Simulation summary

When ordered Al0.75Ga0.25P (P-43m, No. 215) (-0.8% (111) biaxial strain) is calculated with r²SCAN+D4, the CBM effective mass is 0.64 m_0.
When CaK2SiO4 (I-42m, No. 121) is calculated with DFT-PBEsol, the CBM effective mass is 0.49 m_0.
When CuI (P3m1, No. 156) (+1% (0001) biaxial strain) is calculated with PBE+D3, the CBM effective mass is 0.23 m_0. In the lab, unstrained CuI (F-43m) shows an electron mass of 0.3 m_e (from emission band temperature shift, exciton-electron collision emission).
When ferroelectric orthorhombic HfO2 (+1% (001) biaxial strain) is calculated with DFT-PBE, the CBM effective mass is 1.94 m_0.